Simulation summary

compound	symmetry	method	reflectivity at 450 nm [%]	reflectivity at 550 nm [%]	reflectivity at 633 nm [%]	reflectivity at 650 nm [%]
Mn3Pd4Ga	I4/mmm	DFT (r2SCAN)	57	55	56	57
MgRh5Zn6	Immm, No. 71	DFT (r2SCAN)	52	57	60	60
Ni2PdGe2	Immm, No. 71	DFT (r2SCAN)	44	50	54	55
MnCo	Pm-3m, No. 221	DFT (r2SCAN)	55	47	42	42
LaAgAl	C2/m, No. 12	DFT (r2SCAN)	52	57	56	56
Y12Cu5In	Immm, No. 71	DFT (r2SCAN)	50	52	59	60
Ti7TaC8	Fm-3m, No. 225	DFT (r2SCAN)	46	45	46	46
Sb4Se3	R-3m, No. 166	r²SCAN+rVV10	60	62	58	57
GdPtP	P-6m2	DFT (r2SCAN)	38	43	47	46
Ca4In3Ge	P4/mmm, No. 123	DFT (r2SCAN)	50	62	69	70
Mg3Pt2Ga3	Cmcm	DFT (r2SCAN)	55	71	73	74
TiNbMo	I4mm, No. 107	DFT (r2SCAN)	58	60	59	60
NiPS	P21/c	DFT (r2SCAN)	44	46	49	48
La2PdZn7	P-4m2, No. 115	DFT (r2SCAN)	58	62	65	66
La2RhIn8	P4/mmm, No. 123	DFT (r2SCAN)	60	68	67	66
Y3Sc2Ag3	Immm, No. 71	DFT (r2SCAN)	46	49	55	54
Y2PtAl6Ge4	R-3m, No. 166	DFT (r2SCAN)	43	52	52	50
Y2IrCuGa4	Amm2	DFT (r2SCAN)	46	52	53	54
Hf6RhGa2	P-62m, No. 189	DFT (r2SCAN)	49	50	50	50
ZrTa6Sn6	P6/mmm	DFT (r2SCAN)	48	51	53	54
Rh2PtSn4	R-3m, No. 166	DFT (r2SCAN)	50	48	49	50
Dy6Ni2Ga	Immm, No. 71	DFT (r2SCAN)	51	54	57	58
In3Sn	I4/mmm	DFT (r2SCAN)	88	88	88	87
CaNiIn5	P4/mmm, No. 123	DFT (r2SCAN)	70	69	69	70